## Ba₂Cu(BO₃)₂ [C2/m], (311̄) surface plane, outermost layer O, subsurface B
DFT-r2SCAN results
surface energy: 0.6 J/m2

## TlMoO2(PO4) [Fddd], (010) surface, ending in 2 O over 4 O
DFT-r2SCAN results
surface energy: 0.4 J/m2

## LaInTeO6 [P-31c], (0001) surface, ending in half a plane of La over 3 O
DFT-r2SCAN results
surface energy: 1.2 J/m2

## Sr₂Cu₃ [Cmcm], (110) surface plane, outermost layer Sr, subsurface Sr and Cu
DFT-r2SCAN results
surface energy: 0.8 J/m2

## SrNi₂Si [Pmmn], (010) surface plane, outermost layer Ni, subsurface SrSi
DFT-r2SCAN results
surface energy: 1.5 J/m2

## Sn₄Se₃S₂ [C2/m], (312̄) surface plane, outermost layer S, subsurface Sn₄Se₃
r2SCAN+rVV10 results
surface energy: 0.3 J/m2

## SrLa₂Ta₂N₆ [I4/mmm], (103) surface plane, outermost layer N, subsurface La and N
DFT-r2SCAN results
surface energy: 1.2 J/m2

## Sr₄CaO₅ [I4/m], (310) surface plane, outermost layer Sr₄CaO₅, subsurface Sr₄CaO₅
DFT-r2SCAN results
surface energy: 0.6 J/m2